First-principles data

- In4P3As [No. 156]: GGA-PBEsol elastic constant C33 123.9 GPa, elastic constant C44 24.91 GPa
- ThHf2O6 [No. 162]: r²SCAN volume 14 Å³/atom
- orthorhombic ZnSnN2 [No. 33]: r²SCAN calculated smallest direct gap 0.544 eV
- RbC8 [No. 70], pressurized to 4 GPa: SevenNet-0 (machine-learned potential) volume 13 Å³/atom
- Hf3NbC4 [No. 221], pressurized to 8 GPa: LDA volume 11 Å³/atom
- ThCu2Sn2 [No. 129], biaxially strained by -2% in the (001) plane: GGA-PBEsol density of states within about 0.2 eV of the Fermi level 0.263 states/eV per atom, energy relative to the unstrained cell 6.981 meV/atom, mean in-plane stress, positive in tension -2.945 GPa
- KNaTiO3 [No. 15], +1.5% uniaxial strain parallel to [010]: GGA-PBEsol longest distance from Na to its first shell of neighbours 2.328 Å, mean transverse strain -0.343 %
- BaCaMn2Bi4 [No. 99], +2% (100) biaxial strain, out-of-plane dimension fixed: GGA-PBEsol (remark: not the ground state) net moment 1.0 μB/atom
- Ag6GaSb [No. 187]: PET-OMAD-S (machine-learned potential) energy of formation 0.0 eV/atom
- ZnTe, biaxially strained by +1.2% in the (001) plane: LDA mean electron mass 0.08 m_e; vs experiment: unstrained ZnTe (cubic, F-43m): electron mass = 0.122 m_e
- GeSnO2 [No. 36]: LDA volume 15 Å³/atom
- MnFeNi6 [No. 123], biaxially strained by +2% in the (001) plane: MACE-MPA-0 (machine-learned potential) volume 11 Å³/atom
- LaLuCO [No. 160], -1.5% uniaxial strain parallel to [0001]: SevenNet-0 (machine-learned potential) (remark: without LO-TO splitting) top optical phonon 489 cm-1
- In3GaAs3Bi [No. 38]: LDA shear modulus (Hill average) 22.81 GPa, Young's modulus (Hill average) 59.88 GPa, Poisson's ratio (Hill average) 0.313, longitudinal speed of sound in a polycrystal 3.674 km/s, transverse speed of sound in a polycrystal 1.918 km/s, elastic Debye temperature 209.4 K
- Ba7Cr2Al2Ge9 [Fmm2]: GGA-PBE volume 29 Å³/atom
- TiSiO4 [No. 164]: GGA-PBE hole mass (harmonic mean over directions) 1.159 m_e